Simulation summary

* Ca6Ga2N [Fm-3m]: DFT-r2SCAN cell volume per atom 26 Å3/atom
* Pb<sub>2</sub>Cu<sub>3</sub>O<sub>2</sub>(NO<sub>3</sub>)<sub>2</sub>(SeO<sub>3</sub>)<sub>2</sub> [#36]: r2SCAN+rVV10 effective mass of electrons in the layer plane 1.6 m₀, DOS effective mass m<sub>d</sub>* of the conduction band 2.5 m₀, CB effective density of states at 300 K 9.7e+19 cm^-3, energy offset of the next same-spin conduction band 0.00 eV, energy of the opposite-spin conduction band minimum above the CBM 1.56 eV, hole eff. mass 13 m₀
* La<sub>2</sub>AuGa [#123]: DFT-r2SCAN reflectivity (450 nm) 59 %, reflectivity (550 nm) 61 %, reflectivity (633 nm) 62 %, reflectivity (650 nm) 63 %
* AgZnGaS<sub>3</sub> [#8]: DFT-r2SCAN electron effective mass along b 0.18 m₀, electron effective mass in a direction tilted 18 degrees from the a axis 0.21 m₀, electron effective mass at 18° from the normal to the ab plane 0.23 m₀
* Ta<sub>3</sub>O<sub>2</sub> [#39]: DFT-r2SCAN imaginary part of the dielectric constant due to interband transitions at 3 eV 14, imaginary part of the dielectric constant due to interband transitions at 5 eV 6.9
* GdMnCl6 [C2]: r2SCAN+U+rVV10 total magnetic moment per atom 0.4 μB/atom
* Ti<sub>3</sub>RhPtIn<sub>3</sub> [#174]: DFT-r2SCAN logarithmic derivative of the magnetic moment with respect to volume 2.37, bulk modulus (K) 133 GPa
* PbGdAgS<sub>3</sub> [#12]: DFT-r2SCAN electron effective mass in a direction tilted 4 degrees from the a axis 0.26 m₀, electron effective mass along b 0.34 m₀, electron effective mass at 4° from the normal to the ab plane 0.56 m₀
* BaPtCuSb<sub>2</sub> [#129]: DFT-r2SCAN bulk resistivity times mean free path along the axis where the product is largest 49.2 ×10⁻¹⁶ Ω m²
* glaserite-type K<sub>3</sub>LuV<sub>2</sub>O<sub>8</sub>: DFT-r2SCAN in-plane (ab) hole effective mass 4.6 m₀, effective hole mass along the crystallographic c axis 4.2 m₀
* Ba3In2Te6 [C2/c]: r2SCAN+rVV10 Ba 5p orbital occupancy per atom 6.0, normalized first moment of the occupied Ba 5p projected density of states about the VBM -13.19 eV, In 5s orbital occupancy per atom 1.1, normalized first moment of the occupied In 5s projected density of states about the VBM -5.88 eV, In 5p orbital occupancy per atom 1.9, Te 5s orbital occupancy per atom 1.8
* Co2IrSi [F-43m]: DFT-r2SCAN reflectance dip wavelength 400 nm, dip reflectivity R<sub>dip</sub> 42 %
* CaCuAlSi2 [I-4m2]: DFT-r2SCAN mean Ca Bader volume 13.4 Å³, mean Cu Bader volume 15.8 Å³, mean Al Bader volume 7.5 Å³, mean Si Bader volume 24.9 Å³
* C<sub>6</sub>H<sub>4</sub>N<sub>2</sub>O<sub>10</sub>Zn [#15]: r2SCAN+rVV10 nearest-neighbour bond length d(O–H) 0.97 Å, nearest-neighbour bond length d(O–N) 1.23 Å, nearest-neighbour bond length d(C–O) 1.24 Å, smallest carbon–carbon separation d<sub>min</sub> 1.41 Å, nearest-neighbour bond length d(Zn–O) 2.04 Å
* Ag<sub>3</sub>AuI<sub>8</sub> [#12]: r2SCAN+rVV10 plasma frequency ω<sub>p</sub> 2.67 eV, rms Fermi velocity ⟨v_F²⟩^(1/2) 3.95 ×10⁵ m/s, λ × ρ<sub>0</sub> 29.0 ×10⁻¹⁶ Ω m², ω<sub>p</sub>,min 0.22 eV, maximum Drude plasma frequency 3.78 eV, product of resistivity and electron mean free path along the most favourable axis 15.7 ×10⁻¹⁶ Ω m²
* LaRhCuSn2 [P4/nmm]: DFT-r2SCAN total DOS at the Fermi energy calculated with SOC 0.47 per eV per atom
* BaAu<sub>2</sub>SiSe<sub>3</sub>S [#1]: r2SCAN+rVV10 conduction-band effective mass 0.29 m₀
* LaPtAuGa<sub>2</sub> [#129]: DFT-r2SCAN g(E<sub>F</sub>) 0.49 per eV per atom
* Nb<sub>15</sub>Ru [#221]: DFT-r2SCAN real part of the dielectric function at 633 nm -4.0, imaginary part of the dielectric constant at a wavelength of 633 nm 26
* Ca<sub>2</sub>CrWO<sub>6</sub> [#2]: r2SCAN+U conduction-band effective mass 0.87 m₀
* Ni2PtAu [P4/mmm]: DFT-r2SCAN volume-normalised absorption cross-section of a small spherical particle in water over 400–700 nm 17 μm²/μm³, volume-normalised absorption cross-section of a small spherical particle in water over 700–1350 nm 3.1 μm²/μm³
* barium palladium neptunium sulfide (BaPdNpS₃) [P2₁/m]: DFT-r2SCAN nearest-neighbour bond length d(Pd–S) 2.40 Å, nearest-neighbour bond length d(Np–S) 2.67 Å, nearest-neighbour bond length d(Ba–S) 3.21 Å
* holmium cobalt boride (HoCo₂B₂) [I4/mmm]: DFT-r2SCAN mean Ho Bader volume 14.3 Å³, mean Co Bader volume 11.1 Å³, mean B Bader volume 10.5 Å³
* BaAgAuIn [R3m]: DFT-r2SCAN reflectance dip wavelength 420 nm, dip reflectivity R<sub>dip</sub> 26 %
* C<sub>12</sub>H<sub>10</sub>BrN<sub>3</sub>O<sub>2</sub>S [#2]: r2SCAN+rVV10 nearest-neighbour bond length d(C–Br) 1.90 Å
* EuMgF<sub>4</sub> [#63]: DFT-r2SCAN logarithmic derivative of the magnetic moment with respect to volume 0.00, bulk modulus (K) 50.9 GPa
* CaPdCd [#62]: DFT-r2SCAN imaginary part of the dielectric constant due to interband transitions at 3 eV 7.1, imaginary part of the dielectric constant due to interband transitions at 5 eV 3.1
* Mg5PdAl [P4/mmm]: DFT-r2SCAN cell volume per atom 20 Å3/atom
* Y<sub>4</sub>CoIn [#216]: DFT-r2SCAN rigidity modulus 27.6 GPa, E 70.7 GPa, transverse contraction ratio 0.28, ρ 5.62 g/cm^3, bulk modulus (K) 53.6 GPa, universal anisotropy factor A<sub>U</sub> 0.02
* Ag2PbCl6 [C2/c]: r2SCAN+rVV10 mean Ag Bader volume 17.1 Å³, mean Pb Bader volume 25.1 Å³, mean Cl Bader volume 28.1 Å³
* antiperovskite Mg3AsN [Pm-3m]: DFT-r2SCAN ⟨q<sub>Bader</sub>⟩(Mg) 1.67 e, ⟨q<sub>Bader</sub>⟩(As) -2.46 e, ⟨q<sub>Bader</sub>⟩(N) -2.55 e
* ordered Rb<sub>0.5</sub>Na<sub>0.5</sub>OsO<sub>4</sub> [#12]: r2SCAN shifted to the HSE06 gap refractive index at 589 nm in a direction 40° from the a axis 1.54, refractive index along the b axis at 589 nm 1.64, refractive index at 39° from [001] at a wavelength of 589 nm 1.89